PBEsol on HSE06 geometries predicts that a Ge monovacancy paired with a F interstitial defect in zinc-blende Si0.5Ge0.5 (an ordered alloy, charge -2, spin 1/2, about Cs symmetry, nucleus: F with 1 Si at 1.62 Å, part of the defect, 2.77 Å from the atom with the most spin) (remark: rough, as it's sensitive to the k-mesh; in a test radical the isotropic part was over 25% off the all-electron value) has an isotropic part of the fluorine-19 hyperfine coupling of -1.00 MHz and an anisotropic ¹⁹F hyperfine constant b (A∥ = a + 2b) of 6.27 MHz.